Simulation summary

Calculations on Cd1 Er1 Hg2 (Fm-3m) with DFT (LDA) yield a density of 13.61 g/cm^3 and a total DOS at the Fermi energy of 0.29 per eV per atom.
Calculations on Se2 Si7 (I-4m2) with r²SCAN+rVV10 yield a ΔH_f of -0.1 eV/atom.
Calculations on a (211)-oriented surface of Ge1 Rh2 (Fm-3m) with DFT (r2SCAN) yield a surface energy σ of 1.8 J/m^2.
With r²SCAN+U, we obtain for Mo1 O4 Ta1 (P2/c) a magnetic moment of 0.0 μB per atom.
With Boltzmann equation in r²SCAN+U, we obtain for Al2 Mg1 O6 Ti1 (R3) (temperature: 300) an orientation-averaged phonon thermal conductivity at T = 300 K from r²SCAN+U Boltzmann transport calculations of 14.63 W/m-K, a r2SCAN+U BTE phonon thermal conductivity κ_ph in the direction of poorest heat conduction at 300 K of 14.25 W/m-K, a lattice thermal conductivity anisotropy κ_max/κ_min at 300 K (r2SCAN+U, BTE) of 1.08, an average phonon linewidth-to-frequency ratio at 300 K from the Boltzmann transport equation with r2SCAN+U of 1.28 % and a coherence fraction κ_C/κ_L at 300 K (r2SCAN+U, BTE) of 3.48 %.
Calculations on the (-121) surface of La2LuTh4N7 (P1) with DFT (r2SCAN) yield a surface energy σ of 1.1 J/m^2.
With r²SCAN+rVV10, we obtain for a (210)-oriented surface of Bi1 Cs2 Rb1 Te3 (Pnma) a surface energy σ of 0.2 J/m^2.
Experiment gives LiGaTe2 (I-42d) a band gap of 2.31 eV (chalcopyrite). With DD-RSH-CAM with spin-orbit coupling, we obtain for chalcopyrite LiGaTe2 (I-42d) a theoretical electronic band gap of 2.6 eV.
Calculations on a (001)-oriented surface of O6 P4 Se1 (P21/c) with r²SCAN+rVV10 yield a surface energy σ of 0.1 J/m^2.
Calculations on Pd8 Sb4 Y3 (Fm-3m) with DFT (r2SCAN) yield a signed spin polarisation of the current (majority +, minority −) of 0.00 %, a minimum directional plasma frequency of 2.42 eV, a largest plasma energy ħω_p along any direction of 2.42 eV, a resistivity × mean free path (ρλ) of 27.2 10⁻¹⁶ Ω m², a ρλ along the best axis of 27.2 10⁻¹⁶ Ω m² and a product of bulk resistivity and mean free path along the least favourable axis of 27.2 10⁻¹⁶ Ω m².
Calculations on PaRhSn (P-62m) with DFT (r2SCAN) yield a shear modulus μ of 48 GPa and a Young's modulus E of 127 GPa.
With DD-r²SCANH, we obtain for triclinic magnesium pyroborate a theoretical electronic band gap of 9.5 eV.
Calculations on Hf2 Ru3 Sb2 (R3m) with hybrid DFT (HSE06) yield a theoretical electronic band gap of 1.1 eV.
Calculations on C2 Si3 (I41/amd) with r²SCAN+rVV10 yield a bulk modulus of 187 GPa.
Calculations on Sr2LaTi3O9 (P-3c1) (double counting: following, bands: r2scan, kelvin: 600, wavelength: 5000) with r²SCAN+DMFT at 600 K with no U on the anions, paramagnetic, from the conductivity under 0.5 eV yield a DMFT plasma frequency from the optical conductivity below 0.5 eV of 2.40 eV.
With DFT (r2SCAN), we obtain for Be3 Cd1 Te4 (P-4m2) a density of 5.29 g/cm^3, a formation energy ΔE_cp relative to the most competing phases of 42 meV atom⁻¹ and an atomization energy per atom of 3.14 eV/atom.